Computed values

Within r2SCAN meta-GGA, TmPdSn [P-62m, hexagonal] (species: O2) is found to have an energy release (−ΔE) on reactive uptake of O2 of 10.80 eV per molecule and a first-step gravimetric O2 capacity of 6.1 %. Within r2SCAN meta-GGA, NbSi [Cmcm, orthorhombic] (species: O2) is found to have an energy release (−ΔE) on reactive uptake of O2 of 8.76 eV per molecule and a first-step gravimetric O2 capacity of 10.6 %. Within r2SCAN+rVV10, PdSb2 [Pa-3, cubic] (species: O2) is found to have an energy release (−ΔE) on reactive uptake of O2 of 4.58 eV per molecule and a first-step gravimetric O2 capacity of 6.9 %. TaWB2 [Amm2, orthorhombic] (species: O2) was studied in r2SCAN meta-GGA, where its energy release (−ΔE) on reactive uptake of O2 equals 7.89 eV per molecule and its first-step gravimetric O2 capacity equals 16.6 %.